Crystal & Symmetry & Functional & Remark & E_f [eV per atom] \\
\hline
SnZnO2 & P4mm & r2SCAN+rVV10 & doubtful: it includes the strain energy of another functional's geometry & -1.32 \\
Cd3HgSe4 & Pm & PBEsol & - & -0.47 \\
Zr3CN & R3m & PET-OMAD-S (machine-learned potential) & - & -1.22 \\
BaAu2Se2 & I4/mmm & PBEsol & doubtful: it includes the strain energy of another functional's geometry & -0.66 \\
TiTaC2 & R-3m & PBEsol & doubtful: it includes the strain energy of another functional's geometry & -0.82 \\
K2CoP2 & Cmcm & PBE & - & -0.38 \\
Na3Cu3NAs & Pmmm & PBE & - & 0.27 \\
HgCuC2O6 & R-3 & MACE-MPA-0 (machine-learned potential) & - & -1.12 \\
Pb2TaTiO6 & Fm-3m & revTPSS & doubtful: it includes the strain energy of another functional's geometry & -2.24 \\
In5GaAs6 & Cm & PET-MAD-S 1.6 (machine-learned potential) & - & -0.38 \\
HfTaB2 & P4/mmm & rev-vdW-DF2 & - & -0.68 \\
InGaSbAs & P3m1 & SevenNet-l3i5 (machine-learned potential) & - & -0.14 \\
RhNiCuAl3 & Amm2 & AM05 & - & -0.67 \\
Ca4Al2TaNbO12 & I4/mmm & PBEsol & doubtful: it includes the strain energy of another functional's geometry & -3.07 \\
In2GaN3 & P3m1 & LDA & doubtful: it includes the strain energy of another functional's geometry & -0.32 \\
Sn2GePb5 & Pmm2 & PET-OMAD-S (machine-learned potential) & - & 0.21 \\